First-principles data

We ran PBEsol on r²SCAN geometries on one impact of a neutral 25 eV Xe atom on silicon (100) (clean p(2×2) buckled-dimer starting surface, added chlorine coverage 10.2 nm⁻²) (incident along the normal, aimed at a point 0.1 Å from the highest Si atom, on a line that passes 1.85 Å from Cl 1.0 Å above the top and 0.10 Å from Si at the top, slab at 0 K) (remark: not checked against measurements; one trajectory, not a mean) and found that its reaction energy for initial slab + free projectile → relaxed slab + outgoing species at rest is 2.31 eV.